* ordered In₀.₅Ga₀.₂₅Al₀.₂₅As [No. 8]: HSE06@PBE computed band gap 0.89 eV
* ordered HgSe₀.₅Te₀.₅ [No. 156], uniaxially strained by +3% along [112̄0], zero transverse strain: Stillinger-Weber (force field) lowest optical phonon at the zone centre (negative if imaginary) 40.88 cm⁻¹
* GaAlNP [No. 156], (0001) in-plane biaxial strain of -1%: PBEsol energy relative to the unstrained cell 2.521 meV/atom, mean in-plane stress, positive in tension -2.662 GPa
* Cs₂SnBr₄Cl₂ [No. 139]: GW (G0W0 from PBE) computed smallest direct gap 3.600 eV